Simulation summary

* trigonal CuCdGaO₃ (P3m1), at the lattice parameters of CuCdInO₃: r2SCAN meta-GGA mean distance to the nearest neighbour 2.150 Å, mean distance from the Ga site to its 6 nearest neighbours 2.157 Å
* trigonal WTaS₄ (P3̄m1): DFT-LDA density of states within about 0.4 eV of the Fermi level 0.319 states/eV per atom
* monoclinic ordered Ge₀.₇₅Si₀.₂₅O₂ (C2): HSE06@PBE calculated band gap 5.5 eV
* trigonal Ag₂CuBi (P3m1), at 2.5 gigapascals: PBEsol+D3(BJ) (remark: doubtful: the k-mesh, or the interpolation on it, may be too coarse) density of states within about 0.2 eV of the Fermi level 0.344 states/eV per atom, mean Fermi velocity 8.640 10⁵ m/s